First-principles data

ordered Hf0.25Ti0.75N (space group P4/mmm) by GGA-PBE -> density of states within about 0.2 eV of the Fermi level 0.430 states/eV per atom